First-principles data

| Formula | Symmetry | Case | Method | Result | expt. |
|---|---|---|---|---|---|
| Mg4Si2O7F2 | Imm2, #44 | - | r2SCAN+rVV10 | density 2.20 g/cm^3; cohesive energy 5.74 eV/atom | - |
| BaGa2TiO6 | R-3m, #166 | - | r2SCAN | density 5.87 g/cm^3; decomposition energy ΔEd (compound minus competing phases) 38 meV/atom; cohesive energy 5.65 eV/atom | - |
| TbInZrS5 | P-1, #2 | - | r2SCAN+rVV10 | density 4.47 g/cm^3; decomposition energy ΔEd (compound minus competing phases) 118 meV/atom | - |
| SrCuIn5 | Cmmm, #65 | - | r2SCAN | density 6.74 g/cm^3; decomposition energy ΔEd (compound minus competing phases) 13 meV/atom; cohesive energy 2.83 eV/atom; density of states at the Fermi level 0.27 per eV per atom | - |
| FeNi9Al2 | P-3m1, #164 | - | r2SCAN | density 8.08 g/cm^3; decomposition energy ΔEd (compound minus competing phases) 5 meV/atom; cohesive energy 4.80 eV/atom; density of states at the Fermi level 0.45 per eV per atom | - |
| ordered NiGe0.5Si0.5 | P21/m, #11 | - | r2SCAN | density 7.18 g/cm^3; decomposition energy ΔEd (compound minus competing phases) 33 meV/atom; cohesive energy 4.83 eV/atom; density of states at the Fermi level 0.27 per eV per atom | - |
| SrCr3Ga5 | P-3m1, #164 | - | r2SCAN | density 5.93 g/cm^3; decomposition energy ΔEd (compound minus competing phases) 83 meV/atom; cohesive energy 3.15 eV/atom; density of states at the Fermi level 0.33 per eV per atom | - |
| SrY2ZnO5 | P21/m, #11 | - | r2SCAN+rVV10 | density 5.33 g/cm^3; decomposition energy ΔEd (compound minus competing phases) 39 meV/atom; cohesive energy 6.15 eV/atom | - |
| Mo2CoNiPt3 | P21/m | - | r2SCAN | density 15.05 g/cm^3; decomposition energy ΔEd (compound minus competing phases) 84 meV/atom; cohesive energy 5.57 eV/atom; density of states at the Fermi level 0.68 per eV per atom | - |
| Mg3Sc2N4 | P63/mmc, #194 | - | r2SCAN | density 3.39 g/cm^3; cohesive energy 4.98 eV/atom | - |
| NbVO4F2 | Pna21, #33 | - | r2SCAN+rVV10 | density 4.01 g/cm^3; decomposition energy ΔEd (compound minus competing phases) 24 meV/atom; cohesive energy 5.99 eV/atom | - |
| CuWO4 | I41/a | - | r2SCAN+U | density 7.73 g/cm^3; decomposition energy ΔEd (compound minus competing phases) 101 meV/atom | CuWO4 (distorted wolframite, P-1): density = 7.79 g/cm³ (single crystal, X-ray density, X-ray diffraction) |
| PNSe | R3m, #160 | spin-restricted | r2SCAN+rVV10 | density 3.45 g/cm^3; cohesive energy 3.84 eV/atom | - |
| AlHfO2(BO3) | P-1 | - | r2SCAN | density 6.36 g/cm^3; decomposition energy ΔEd (compound minus competing phases) 61 meV/atom; cohesive energy 7.01 eV/atom | - |
| Ca2PdSnO6 | P21/m, #11 | - | r2SCAN | density 5.65 g/cm^3; cohesive energy 4.90 eV/atom | - |
| Nb2MoO6 | Pbcn | - | r2SCAN | density 6.10 g/cm^3; decomposition energy ΔEd (compound minus competing phases) 26 meV/atom; cohesive energy 6.52 eV/atom; density of states at the Fermi level 0.17 per eV per atom | - |
| BePtSe3 | C2/m, #12 | - | r2SCAN+rVV10 | density 6.97 g/cm^3; decomposition energy ΔEd (compound minus competing phases) 162 meV/atom; cohesive energy 4.10 eV/atom | - |
| CuTiO3 | Cc, #9 | - | r2SCAN+U | density 5.14 g/cm^3; decomposition energy ΔEd (compound minus competing phases) 76 meV/atom | - |
| BiNbO5 | Immm | - | r2SCAN+rVV10 | density 6.51 g/cm^3; decomposition energy ΔEd (compound minus competing phases) 295 meV/atom; cohesive energy 5.10 eV/atom; density of states at the Fermi level 0.05 per eV per atom | - |
| La2ScNiPt2C4 | Pm, #6 | - | r2SCAN | density 8.30 g/cm^3; decomposition energy ΔEd (compound minus competing phases) 98 meV/atom; cohesive energy 6.40 eV/atom; density of states at the Fermi level 0.43 per eV per atom | - |
| VAs2 | C2/m, #12 | - | r2SCAN+rVV10 | density 7.01 g/cm^3; cohesive energy 4.15 eV/atom; density of states at the Fermi level 0.127 per eV per atom | - |
| BaHfSnTe5 | Pm, #6 | - | r2SCAN | density 6.04 g/cm^3; decomposition energy ΔEd (compound minus competing phases) 91 meV/atom; cohesive energy 3.78 eV/atom; density of states at the Fermi level 0.08 per eV per atom | - |
| CsNi3Ag5 | P6/mmm, #191 | - | r2SCAN | density 6.98 g/cm^3; decomposition energy ΔEd (compound minus competing phases) 394 meV/atom; cohesive energy 2.83 eV/atom; density of states at the Fermi level 0.65 per eV per atom | - |
| MnCoB2 | Pmma | - | r2SCAN | density 6.98 g/cm^3; decomposition energy ΔEd (compound minus competing phases) 69 meV/atom; cohesive energy 5.39 eV/atom; density of states at the Fermi level 0.27 per eV per atom | - |
| TiRu2 | P-3m1, #164 | - | r2SCAN | density 9.71 g/cm^3; decomposition energy ΔEd (compound minus competing phases) 380 meV/atom; cohesive energy 5.94 eV/atom; density of states at the Fermi level 1.19 per eV per atom | - |
| Ti2W3B6 | I41md, #109 | - | r2SCAN | density 10.99 g/cm^3; decomposition energy ΔEd (compound minus competing phases) 16 meV/atom; cohesive energy 7.14 eV/atom; density of states at the Fermi level 0.28 per eV per atom | - |
| TiIn2Sn | Pmn21, #31 | - | r2SCAN | density 7.31 g/cm^3; decomposition energy ΔEd (compound minus competing phases) 26 meV/atom; cohesive energy 3.37 eV/atom; density of states at the Fermi level 0.38 per eV per atom | - |
| ScAlZrSe5 | C2/m | - | r2SCAN+rVV10 | density 4.50 g/cm^3; decomposition energy ΔEd (compound minus competing phases) 38 meV/atom; cohesive energy 4.91 eV/atom | - |
| TiGa3Si2 | P6/mmm, #191 | - | r2SCAN | density 5.57 g/cm^3; decomposition energy ΔEd (compound minus competing phases) 256 meV/atom; cohesive energy 3.77 eV/atom; density of states at the Fermi level 0.33 per eV per atom | - |
| WO3 | R3c, #161 | - | r2SCAN+rVV10 | density 7.47 g/cm^3; cohesive energy 6.56 eV/atom | WO3 (P21/c): density = 7.16 g/cm³, cohesive energy = 2439.8 kJ/mol, or 6.3217 eV per atom (enthalpy of atomisation at 298.15 K) |
| In2CrO3 | P-3 | - | r2SCAN+U | density 6.52 g/cm^3; decomposition energy ΔEd (compound minus competing phases) 156 meV/atom; density of states at the Fermi level 0.03 per eV per atom | - |
| Nb5Fe3 | Im-3m, #229 | - | PBEsol | density 8.90 g/cm^3; decomposition energy ΔEd (compound minus competing phases) 94 meV/atom; density of states at the Fermi level 0.76 per eV per atom | - |